LaLuY2O6 (Pm) | GGA-PBEsol | computed smallest direct gap: 4.037 eV
Mg2NbPd2Au (I4/mmm) | PET-OMat-S (machine-learned potential) | bulk modulus: 112 GPa
Ir2Cu2Ni (R-3m), with the lattice vectors of Ir2Cu2Pd | HSE | magnetic moment: 0.15 μB/atom
ordered NiIn0.25Al0.75 (P4/mmm) | PET-OMat-S (machine-learned potential) | elastic constant C44: 87.26 GPa | Poisson's ratio (Hill average): 0.308 | longitudinal speed of sound in a polycrystal: 5.723 km/s | transverse speed of sound in a polycrystal: 3.013 km/s | elastic Debye temperature: 427.7 K
W2FeB2 (Immm) | PET-OMAD-S (machine-learned potential) | shear modulus (Hill average): 187.3 GPa | Young's modulus (Hill average): 470.8 GPa | Poisson's ratio (Hill average): 0.257 | longitudinal speed of sound in a polycrystal: 6.263 km/s | transverse speed of sound in a polycrystal: 3.581 km/s | elastic Debye temperature: 547.6 K
InTeS (Cmcm) | r²SCAN | density of states within about 0.2 eV of the Fermi level: 0.203 states/eV per atom
Ca2CdZnTe4 (I-4) | GGA-PBEsol | elastic constant C13: 31.24 GPa | elastic constant C33: 26.13 GPa | elastic constant C44: 11.38 GPa | Poisson's ratio (Hill average): 0.417 | longitudinal speed of sound in a polycrystal: 2.808 km/s | transverse speed of sound in a polycrystal: 1.060 km/s
YRhCoP2 (I-4m2) | PBEsol+SOC (remark: not the ground state) | density of states within about 0.2 eV of the Fermi level: 0.553 states/eV per atom | largest spin moment on one atom: 0.716 μB | largest orbital moment on one atom, in size: 0.043 μB
Sr3Ga2SnSi (Imm2) | r²SCAN | volume: 29.0 Å³/atom
Sr6S5Te (C2/m) | GW (G0W0 from r²SCAN) | computed band gap: 3.78 eV
RbSc2F7 (Cmmm) | LDA | volume: 13.5 Å³/atom
ordered Si0.5Sn0.5 (Imm2), uniaxial strain ε = -3% along [001] | r²SCAN (remark: doubtful: the gap is so narrow that the bands may be crossed or inverted) | computed band gap: 0.04 eV